Relaxed structures from a DFT study of an O vacancy near the interface of SiO2 on the polar faces of GaN

They can include metastable forms and reference structures, such as a clean host or a free molecule. Learned potentials proposed many of the starting structures, and made any amorphous part.

A reaction's end (Ga79H7N75O72Si33, charge +1), relaxed in HSE06:
266
Lattice="11.4786 0 0 -0.4415 11.4701 0 0.483 -0.349 25.1699" pbc="T T T"
N 2.31 8.86 0.441
N 8.461 7.227 0.513
N 4.597 11.139 0.616
N 9.391 4.205 0.702
N 6.255 4.9 0.747
N 3.23 5.749 0.721
N 0.127 6.498 0.734
N 5.414 8.034 0.695
N 1.895 0.476 0.847
N 10.717 9.585 0.825
N 7.723 10.375 0.849
N 10.318 1.208 0.908
N 7.205 1.945 0.902
N 1.017 3.485 0.856
N 4.12 2.739 0.976
Ga 4.079 9.371 1.228
Ga 8.021 5.451 1.271
Ga 1.892 7.078 1.278
Ga 10.261 7.758 1.263
Ga 7.201 8.57 1.335
Ga 1.036 10.105 1.322
Ga 6.763 0.137 1.399
Ga 3.722 0.904 1.368
Ga 8.984 2.453 1.442
Ga 2.771 4.011 1.445
Ga 11.13 4.755 1.377
Ga 5.006 6.221 1.376
Ga 0.569 1.72 1.503
Ga 5.889 3.206 1.53
Ga 9.46 10.909 1.497
N 10.26 7.795 3.246
N 4.101 9.336 3.222
N 3.686 0.907 3.34
N 11.156 4.741 3.328
N 8.07 5.513 3.256
N 4.998 6.275 3.313
N 1.909 7.066 3.252
N 7.199 8.555 3.282
N 1.031 10.088 3.28
N 6.762 0.139 3.352
N 0.592 1.695 3.421
N 8.963 2.456 3.391
N 5.882 3.209 3.441
N 2.776 3.996 3.375
N 9.427 10.865 3.417
Ga 3.228 5.791 3.947
Ga 0.13 6.542 3.904
Ga 8.516 7.278 3.938
Ga 5.424 8.068 3.924
Ga 2.359 8.835 3.931
Ga 10.75 9.56 3.949
Ga 1.919 0.394 3.968
Ga 10.298 1.188 4.028
Ga 7.204 1.919 4.014
Ga 4.097 2.698 4.001
Ga 1.009 3.49 4.001
Ga 9.383 4.257 3.968
Ga 6.327 5.016 3.981
Ga 7.647 10.333 3.975
Ga 4.555 11.096 3.963
N 1.907 0.397 5.922
N 7.195 1.93 5.949
N 4.098 2.708 5.947
N 1.012 3.477 5.934
N 9.383 4.255 5.917
N 6.322 5.017 5.927
N 3.245 5.784 5.89
N 0.141 6.54 5.874
N 8.519 7.289 5.899
N 5.441 8.067 5.894
N 2.365 8.844 5.89
N 10.759 9.573 5.901
N 7.653 10.337 5.928
N 4.562 11.102 5.925
N 10.302 1.178 5.975
Ga 3.669 0.908 6.543
Ga 8.959 2.463 6.548
Ga 2.774 4.013 6.536
Ga 11.158 4.752 6.52
Ga 1.92 7.055 6.5
Ga 10.283 7.806 6.533
Ga 6.774 0.142 6.565
Ga 0.607 1.685 6.569
Ga 5.88 3.23 6.551
Ga 8.07 5.522 6.592
Ga 5.002 6.288 6.564
Ga 7.204 8.561 6.566
Ga 4.127 9.323 6.57
Ga 1.03 10.092 6.566
Ga 9.429 10.836 6.551
N 1.945 7.06 8.43
N 6.788 0.147 8.519
N 3.667 0.915 8.494
N 0.627 1.683 8.541
N 8.95 2.455 8.482
N 5.873 3.236 8.5
N 2.755 4.031 8.473
N 11.151 4.738 8.463
N 5.015 6.285 8.526
N 10.277 7.812 8.485
N 7.218 8.566 8.531
N 4.144 9.323 8.548
N 1.034 10.099 8.542
N 9.452 10.827 8.504
N 8.057 5.515 8.559
Ga 10.287 1.176 9.044
Ga 4.076 2.742 9.043
Ga 0.173 6.54 8.993
Ga 7.187 1.951 9.132
Ga 1.011 3.506 9.126
Ga 9.393 4.225 9.135
Ga 2.35 8.808 9.142
Ga 4.57 11.144 9.106
Ga 1.942 0.392 9.192
Ga 6.286 4.995 9.229
Ga 3.24 5.792 9.157
Ga 8.529 7.294 9.193
Ga 5.484 8.036 9.197
Ga 10.764 9.556 9.202
Ga 7.69 10.348 9.169
N 4.014 2.774 10.928
N 0.237 6.54 10.862
N 10.293 1.184 10.951
N 7.153 1.954 11.084
N 0.951 3.502 11.139
N 9.381 4.198 11.081
N 3.255 5.793 11.08
N 2.388 8.825 11.101
N 7.752 10.375 11.113
N 4.551 11.167 11.078
N 6.239 4.966 11.245
N 8.526 7.278 11.176
N 5.504 8.064 11.221
N 10.809 9.49 11.216
N 1.961 0.414 11.288
Ga 4.153 9.36 11.446
Ga 0.542 1.673 11.488
Ga 11.122 4.867 11.589
Ga 10.364 7.619 11.645
Ga 6.812 0.158 11.702
Ga 3.781 1.062 11.716
Ga 8.949 2.406 11.698
Ga 5.748 3.127 11.697
Ga 9.542 10.883 11.722
Ga 2.761 4.032 11.758
Ga 8.041 5.456 11.761
Ga 1.915 7.014 11.767
Ga 4.936 6.283 11.939
Ga 7.286 8.631 11.887
Ga 1.084 10.038 11.923
O 10.65 6.032 13.064
O 4.877 2.039 13.185
O 10.718 0.008 13.325
H 2.735 3.939 13.287
H 1.704 6.912 13.28
O 8.878 1.906 13.438
O 6.099 11.215 13.416
O 8.19 5.318 13.556
O 7.415 8.942 13.69
O 1.382 9.694 13.69
O 4.772 6.368 13.771
Si 9.616 5.556 14.233
Si 9.697 0.819 14.302
Si 6.965 10.317 14.425
Si 4.937 2.39 14.788
O 6.042 3.593 14.885
O 10.123 4.206 14.94
O 3.137 8.044 14.944
Si 2.321 9.426 14.943
O 3.391 10.639 15.028
O 8.265 11.167 14.95
Si 3.913 6.631 15.103
O 3.491 2.881 15.318
O 2.793 5.451 15.311
O 9.627 6.778 15.306
O 10.542 1.617 15.446
O 5.384 1.147 15.709
O 0.956 3.439 15.651
O 5.939 10.125 15.685
Si 10.863 3.141 15.895
Si 2.458 3.981 15.894
Si 4.644 11.046 15.979
O 7.363 5.779 16.055
Si 6.758 4.256 16.175
Si 8.504 6.885 16.443
O 1.468 9.406 16.353
O 4.774 6.73 16.518
O 7.878 3.235 16.716
O 8.147 8.461 16.677
O 10.412 9.86 16.809
O 5.603 4.393 17.31
O 10.338 3.303 17.443
Si 0.392 9.717 17.442
O 2.567 4.082 17.489
Si 8.925 9.624 17.486
O 4.177 10.819 17.51
O 7.989 10.907 17.709
Si 5.254 5.891 17.835
O 9.105 6.446 17.883
Si 8.819 3.157 18.037
H 0.431 8.194 18.356
O 0.819 10.755 18.57
O 6.579 6.377 18.683
O 8.589 1.772 18.822
Si 2.719 4.842 18.874
O 4.026 5.795 18.885
Si 4.831 -0.138 19.023
Si 7.95 0.307 19.004
O 9.435 9.225 18.984
O 8.36 4.319 19.082
O 1.422 5.828 19.122
Si 8.11 5.92 19.056
O 6.364 0.329 19.167
O 3.922 1.183 19.26
Si 0.966 7.258 19.65
O 2.82 3.671 19.956
O 3.987 10.088 20.008
Si 1.133 -0.12 20.116
O 2.201 8.137 20.1
O 1.6 1.408 20.284
Si 3.083 2.116 20.293
O 8.087 11.04 20.331
O 8.565 6.59 20.445
Si 9.39 10.107 20.36
O 10.638 11.119 20.516
O 11.169 7.159 20.603
Si 2.845 9.406 20.929
O 1.634 10.466 21.06
Si 9.696 7.354 21.301
O 9.427 8.937 21.45
O 3.941 2.201 21.647
O 5.311 0.052 22.362
O 3.211 8.853 22.396
Si 4.817 1.506 22.806
O 9.629 6.764 22.813
O 5.69 8.981 23.422
O 6.04 2.271 23.542
O 4.939 4.518 23.495
O 11.057 4.633 23.536
O 1.134 7.652 23.514
O 9.808 2.257 23.611
O 8.373 4.436 23.642
O 2.342 5.055 23.561
O 1.119 1.153 23.718
O 6.962 6.586 23.658
O 7.785 -0.24 23.806
O 4.261 6.939 23.819
O 8.307 8.649 23.83
Si 2.324 8.683 23.782
Ga 5.598 10.725 23.8
O 9.902 10.662 23.825
O 1.752 10.21 23.851
O 3.684 1.105 23.955
Ga 6.611 4.024 23.968
Ga 0.783 5.902 23.96
Si 8.513 7.063 23.956
Ga 10.854 0.902 24.11
Si 9.803 3.791 24.051
Si 3.787 5.4 24.099
Si 5.728 7.581 24.1
Si 2.332 0.29 24.264
Si 8.441 10.18 24.255
H 7.662 1.56 25.048
H 1.512 3.086 25.004
H 11.139 9.354 24.98
H 4.672 2.404 25.132

A reaction's end (Ga79H7N75O72Si33, charge +1), relaxed in HSE06:
266
Lattice="11.4786 0 0 -0.4415 11.4701 0 0.483 -0.349 25.1699" pbc="T T T"
N 2.305 8.862 0.441
N 8.458 7.232 0.505
N 4.59 11.139 0.613
N 9.392 4.211 0.694
N 6.252 4.898 0.747
N 3.227 5.749 0.72
N 0.126 6.499 0.741
N 5.408 8.032 0.696
N 1.89 0.477 0.843
N 10.711 9.585 0.823
N 7.716 10.367 0.836
N 10.311 1.209 0.905
N 7.2 1.945 0.899
N 1.012 3.485 0.856
N 4.113 2.737 0.972
Ga 4.072 9.372 1.232
Ga 8.017 5.452 1.27
Ga 1.892 7.081 1.287
Ga 10.258 7.76 1.268
Ga 7.192 8.569 1.339
Ga 1.031 10.106 1.321
Ga 6.758 0.134 1.394
Ga 3.715 0.902 1.369
Ga 8.979 2.456 1.44
Ga 2.767 4.009 1.445
Ga 11.129 4.753 1.385
Ga 5.001 6.218 1.38
Ga 0.564 1.717 1.504
Ga 5.881 3.203 1.531
Ga 9.451 10.907 1.493
N 10.252 7.79 3.247
N 4.091 9.332 3.224
N 6.753 0.132 3.348
N 3.678 0.902 3.339
N 11.149 4.736 3.33
N 8.062 5.51 3.254
N 4.988 6.269 3.315
N 1.902 7.06 3.258
N 7.19 8.549 3.282
N 1.023 10.082 3.279
N 0.584 1.688 3.42
N 8.954 2.453 3.387
N 5.87 3.204 3.44
N 2.768 3.99 3.374
N 9.417 10.858 3.412
Ga 0.122 6.536 3.913
Ga 8.508 7.273 3.941
Ga 5.413 8.062 3.929
Ga 2.349 8.83 3.938
Ga 1.911 0.387 3.972
Ga 10.289 1.182 4.027
Ga 7.193 1.913 4.012
Ga 4.085 2.691 4.007
Ga 1.002 3.483 4.003
Ga 9.375 4.253 3.969
Ga 6.318 5.01 3.983
Ga 3.219 5.782 3.956
Ga 10.743 9.555 3.95
Ga 7.637 10.328 3.976
Ga 4.545 11.091 3.968
N 1.897 0.384 5.922
N 7.179 1.919 5.945
N 1 3.465 5.931
N 9.374 4.249 5.915
N 6.309 5.008 5.927
N 3.231 5.769 5.897
N 0.13 6.528 5.881
N 8.508 7.282 5.9
N 5.427 8.056 5.898
N 2.353 8.834 5.896
N 10.75 9.562 5.901
N 7.639 10.327 5.927
N 4.548 11.093 5.929
N 10.289 1.167 5.971
N 4.08 2.696 5.954
Ga 8.943 2.455 6.539
Ga 11.15 4.736 6.531
Ga 1.909 7.044 6.508
Ga 10.273 7.797 6.539
Ga 9.418 10.823 6.549
Ga 6.76 0.132 6.569
Ga 3.653 0.896 6.558
Ga 0.597 1.674 6.569
Ga 5.863 3.219 6.553
Ga 2.754 3.998 6.554
Ga 8.058 5.514 6.591
Ga 4.988 6.276 6.57
Ga 7.191 8.551 6.57
Ga 4.113 9.314 6.578
Ga 1.018 10.084 6.578
N 1.933 7.046 8.437
N 6.77 0.133 8.524
N 3.646 0.896 8.51
N 0.613 1.662 8.527
N 8.928 2.449 8.466
N 5.85 3.222 8.498
N 2.724 4.008 8.493
N 11.145 4.713 8.473
N 4.995 6.269 8.532
N 10.267 7.797 8.493
N 7.202 8.554 8.534
N 9.439 10.807 8.5
N 8.041 5.507 8.552
N 4.128 9.31 8.556
N 1.02 10.087 8.555
Ga 10.273 1.169 9.016
Ga 0.163 6.518 8.996
Ga 7.17 1.942 9.126
Ga 4.055 2.725 9.054
Ga 9.377 4.217 9.126
Ga 4.552 11.128 9.122
Ga 1.912 0.386 9.229
Ga 0.982 3.457 9.176
Ga 6.273 4.979 9.226
Ga 3.219 5.769 9.168
Ga 8.516 7.281 9.195
Ga 5.468 8.021 9.2
Ga 2.334 8.794 9.154
Ga 10.754 9.541 9.21
Ga 7.678 10.336 9.168
N 10.242 1.177 10.896
N 3.992 2.753 10.939
N 0.226 6.516 10.862
N 7.132 1.946 11.075
N 9.362 4.199 11.066
N 3.233 5.76 11.092
N 2.374 8.801 11.114
N 7.745 10.363 11.119
N 4.54 11.144 11.106
N 0.905 3.426 11.197
N 6.23 4.944 11.233
N 8.514 7.267 11.176
N 5.492 8.044 11.223
N 1.934 0.391 11.303
N 10.799 9.481 11.254
Ga 4.137 9.332 11.463
Ga 11.11 4.836 11.591
Ga 6.802 0.153 11.697
Ga 3.751 1.042 11.718
Ga 0.447 1.574 11.68
Ga 8.927 2.407 11.659
Ga 5.727 3.113 11.702
Ga 10.353 7.594 11.654
Ga 9.543 10.9 11.676
Ga 2.722 3.994 11.775
Ga 8.026 5.444 11.76
Ga 1.899 6.989 11.776
Ga 4.929 6.251 11.925
Ga 7.276 8.615 11.887
Ga 1.095 10.021 11.963
O 10.641 6.026 13.052
O 10.941 0.302 13.19
O 4.885 2.054 13.196
H 2.718 3.925 13.307
H 1.671 6.902 13.288
O 6.635 -0.162 13.442
O 8.944 1.986 13.426
O 8.186 5.318 13.556
O 7.395 8.949 13.685
O 1.423 9.728 13.737
O 4.844 6.282 13.758
Si 9.816 0.918 14.247
Si 9.611 5.569 14.227
Si 7.062 10.365 14.402
Si 4.961 2.415 14.793
O 3.261 8.058 14.794
O 8.481 11.128 14.768
O 6.084 3.601 14.892
O 10.127 4.241 14.968
Si 2.394 9.408 14.964
Si 3.976 6.635 15.06
O 3.48 10.614 15.052
O 3.521 2.924 15.325
O 2.822 5.497 15.304
O 9.64 6.809 15.278
O 10.584 1.67 15.462
O 5.401 1.183 15.726
O 0.981 3.502 15.653
O 6.088 10.241 15.713
Si 10.897 3.195 15.914
Si 2.49 4.028 15.888
Si 4.723 11.072 15.99
O 7.401 5.794 16.06
Si 6.793 4.27 16.178
Si 8.54 6.908 16.436
O 1.618 9.241 16.394
O 4.819 6.764 16.486
O 7.907 3.256 16.746
O 8.204 8.481 16.696
O 10.599 9.635 16.907
O 5.631 4.424 17.306
O 10.376 3.353 17.464
O 2.602 4.134 17.482
Si 9.085 9.571 17.513
O 4.256 10.83 17.518
Si 0.581 9.403 17.592
O 8.244 10.936 17.705
Si 5.29 5.931 17.807
O 9.15 6.448 17.872
Si 8.859 3.183 18.056
O 0.983 10.654 18.555
O 6.614 6.415 18.66
O 8.658 1.796 18.842
Si 2.755 4.916 18.854
O 4.067 5.862 18.863
Si 4.942 -0.12 19.023
Si 8.091 0.296 18.988
Si 8.133 5.948 19.035
O 9.464 9.147 19.046
O 6.504 0.264 19.119
O 8.4 4.351 19.108
O 1.477 5.956 19.05
Si 1.091 7.529 19.248
O 4.098 1.25 19.267
O 2.87 3.733 19.934
Si 1.258 -0.115 20.028
O 4.073 10.125 20.024
O 1.698 1.433 20.131
O 2.242 8.206 20.12
Si 3.163 2.164 20.239
Si 9.516 10.123 20.35
O 8.205 11.043 20.341
O 8.569 6.651 20.427
O 10.751 11.148 20.426
O 11.21 7 20.534
H 11.414 6.052 20.591
Si 2.91 9.465 20.942
O 1.736 10.565 21.084
Si 9.688 7.376 21.308
O 9.668 8.964 21.463
O 3.939 2.234 21.647
O 5.318 0.067 22.353
O 3.237 8.891 22.416
Si 4.809 1.517 22.798
O 9.618 6.751 22.792
O 5.712 8.987 23.428
O 6.029 2.276 23.548
O 4.947 4.535 23.489
O 11.049 4.662 23.511
O 1.145 7.645 23.5
O 9.82 2.274 23.596
O 8.371 4.444 23.638
O 2.345 5.047 23.562
O 1.116 1.165 23.719
O 6.962 6.597 23.656
O 7.781 -0.235 23.801
O 4.255 6.947 23.819
Si 2.322 8.69 23.778
O 8.34 8.656 23.782
Ga 5.59 10.734 23.796
O 9.896 10.678 23.817
O 3.678 1.096 23.942
O 1.718 10.205 23.857
Si 9.806 3.805 24.045
Ga 6.61 4.024 23.971
Ga 0.798 5.903 23.982
Si 8.511 7.07 23.954
Ga 10.851 0.913 24.11
Si 3.789 5.404 24.099
Si 5.722 7.586 24.103
Si 8.438 10.184 24.244
Si 2.322 0.288 24.257
H 7.653 1.56 25.046
H 1.508 3.081 25.005
H 11.137 9.354 24.978
H 4.668 2.399 25.128
